{"compound": "Cd3ZnS4", "space_group": "P-43m", "method": "r2SCAN meta-GGA", "square root of the per-axis mean-square displacement (MSD) of Cd at 0 K [Å]": 0.046, "square root of the per-axis mean-square displacement (MSD) of Zn at 0 K [Å]": 0.049, "square root of the per-axis mean-square displacement (MSD) of S at 0 K [Å]": 0.052}
{"compound": "As₂P", "space_group": "No. 8", "method": "r²SCAN+rVV10 and r²SCAN", "11 component of the elastic stiffness tensor in Voigt notation [GPa]": 43.3, "12 component of the elastic stiffness tensor in Voigt notation [GPa]": 9.3, "13 component of the elastic stiffness tensor in Voigt notation [GPa]": 6.8, "22 component of the elastic stiffness tensor in Voigt notation [GPa]": 145, "23 component of the elastic stiffness tensor in Voigt notation [GPa]": 32.7, "33 component of the elastic stiffness tensor in Voigt notation [GPa]": 49.4}
{"compound": "ordered InAs₀.₅P₀.₅", "space_group": "No. 115", "method": "r²SCAN+rVV10 and r²SCAN", "remark": "signs depend on the cell's orientation", "piezoelectric tensor component e15 [C/m2]": -0.03, "piezoelectric tensor component e31 [C/m2]": -0.02}
{"compound": "Ca2LaInTe4", "space_group": "P2/m", "system": "at 300 K", "method": "r²SCAN+rVV10", "κph [W m⁻¹ K⁻¹]": 2.7, "isotopically pure lattice thermal conductivity [W m⁻¹ K⁻¹]": 2.8, "lattice contribution to the thermal conductivity with 100 nm grains [W m⁻¹ K⁻¹]": 2.0, "thermal diffusivity due to phonons [mm²/s]": 2.3, "heat capacity at constant volume (Cv) [MJ/(m³ K)]": 1.19, "anharmonic linewidth/frequency (heat-capacity-weighted, %)": 1.8}
{"compound": "Heusler AlCo₂Ti", "method": "r2SCAN meta-GGA", "averaged Co self-IFC [N/m]": 165, "averaged Ti self-IFC [N/m]": 209, "averaged Al self-IFC [N/m]": 173}
{"compound": "Ba₄F₄Ga₂MnS₆", "space_group": "No. 64", "system": "at 300 K", "method": "r2SCAN meta-GGA", "lattice thermal conductivity κL in the a direction [W m⁻¹ K⁻¹]": 1.5, "κL along b [W m⁻¹ K⁻¹]": 2.1, "κL,c [W m⁻¹ K⁻¹]": 1.6}
{"compound": "K2CuNbSe4", "space_group": "Fddd", "method": "r²SCAN and r²SCAN+rVV10", "ε(0)": 8.1}
{"compound": "ordered RuSb₁.₅P₀.₅", "space_group": "No. 6", "method": "r2SCAN meta-GGA", "averaged Ru self-IFC [N/m]": 236, "averaged Sb self-IFC [N/m]": 189, "averaged P self-IFC [N/m]": 165}